MgCdHg3S5 (R3m), (11-20) surface, 6.2 Å film by PBEsol+D3 (remark: doubtful: it includes the strain energy of another functional's geometry) → surface energy 0.6 J/m²
tetragonal BeAg2I4 (I-42m, #121) by DFT (LDA) → hole mass (harmonic mean over directions) 0.588 m_e
monoclinic Ag4HgGe2S7 (Cc, #9) by PET-OMAD-S (machine-learned potential) → energy of formation -0.2 eV per atom
PtZn4Ag4 (Cm) by vdW-DF3-opt2 → theoretical band gap 0.0 eV
Ti3Ir (Immm) by DFT (r2SCAN) → density of states within about 0.2 eV of the Fermi level 0.984 states/eV per atom, mean Fermi velocity 2.910 10⁵ m/s
rhombohedral Y8SiSe3S4 (R-3m, #166), neutral S monovacancy (V_S) (site 2 of 2), 32-atom simulation cell by r2SCAN+D3(BJ)-ATM → density of states within about 0.4 eV of the Fermi level 0.393 states/eV per atom
Sc2Al3Si2 (C2/m) by DFT (r2SCAN) → mean distance from Si to its 9 nearest neighbours 2.687 Å
monoclinic NbSe2Br2 (C2/m, #12), sheet, 2-layer by rVV10 → theoretical band gap 0.9 eV
tetragonal lanthanum tantalate (LaTaO4) (I41/a, #88), (101) surface, 14.6 Å slab by vdW-DF-C09 → electron affinity 0.9 eV
In7NP6 (Imm2), neutral In vacancy (site 3 of 4), 28-atom cell by PBEsol+D3(BJ) (remark: doubtful: the moment doesn't fit the electron count, so bands are partly filled on this k-mesh) → net spin moment of the cell 1.168 μB, largest spin moment on one atom 0.719 μB
tetragonal K3RbCl8F4 (I4/mmm, #139) by PET-MAD-S 1.6+D3(BJ) (machine-learned potential) → highest zone-centre vibration of the computed cell 479.4 cm⁻¹, energy of mixing from RbCl2F and KCl2F in the P4/mmm structure 1.338 meV/atom
Rh2Pd3, (0001) film, approximately 11 Å thick, {111} in cubic notation by DFT (r2SCAN) → work function 5.3 eV
hexagonal RuPt (P-6m2, #187), (11-20) surface, 5.5 Å slab by DFT (LDA) → density of states within about 0.2 eV of the Fermi level 1.711 states/eV per atom
monoclinic Ca3Sc2HfAs6 (C2/m, #12), neutral As monovacancy (V_As) (site 2 of 2), supercell size: 36 atoms, reference: pure elements by DFT-PBEsol → defect formation energy 1.3 eV
trigonal Y2ZrN3 (P-3m1, #164) by r2SCAN+SOC (remark: doubtful: it includes the strain energy of another functional's geometry) → energy of formation -2.0 eV per atom
triclinic ordered CdS0.5Se0.5 (P-1, #2), neutral S monovacancy (V_S) (site 1 of 2), supercell size: 36 atoms, reference: pure elements by hybrid DFT (HSE06) (remark: doubtful: it includes the strain energy of another functional's geometry) → defect formation energy 2.4 eV